- In2PAs [P-4m2]: DFT-LDA softest optical mode frequency at q = 0 (negative if unstable) 56.28 cm^-1
- SnSi5Ge6 [P3m1]: GFN1-xTB (tight binding) softest optical mode frequency at q = 0 (negative if unstable) 30.53 cm^-1
- PtZnGa2 [P-3m1]: DFT (PBE) softest optical mode frequency at q = 0 (negative if unstable) 80.75 cm^-1
- Ti<sub>2</sub>WGe<sub>6</sub> [No. 21]: MACE-MPA-0 (machine-learned potential) softest optical mode frequency at q = 0 (negative if unstable) 99.25 cm^-1
- InGaS2 [P63mc]: r²SCAN+rVV10 softest optical mode frequency at q = 0 (negative if unstable) 21.73 cm^-1
- Cd<sub>2</sub>SSe [No. 31], on the lattice of Sn2SSe: r²SCAN+rVV10 softest optical mode frequency at q = 0 (negative if unstable) 26.10 cm^-1
- Sn3PtS8 [R-3m], -0.8% biaxial strain in the (0001) plane: vdW-DF softest optical mode frequency at q = 0 (negative if unstable) 68.30 cm^-1
- YAlGa<sub>2</sub>N<sub>4</sub> [No. 8]: DFT (PBE) softest optical mode frequency at q = 0 (negative if unstable) 55.09 cm^-1
- Zn<sub>4</sub>S<sub>3</sub>Se [No. 156]: CHGNet 0.3.0 (machine-learned potential) softest optical mode frequency at q = 0 (negative if unstable) 36.61 cm^-1
- Y2GaSn2As [Amm2]: PET-OMAD-S (machine-learned potential) softest optical mode frequency at q = 0 (negative if unstable) 44.75 cm^-1
- YSc<sub>3</sub>GaN<sub>5</sub> [No. 107]: DFT (PBEsol) softest optical mode frequency at q = 0 (negative if unstable) -143.9 cm^-1
- Hf<sub>3</sub>ZrN<sub>2</sub> [No. 38]: SevenNet-l3i5 (machine-learned potential) softest optical mode frequency at q = 0 (negative if unstable) 36.39 cm^-1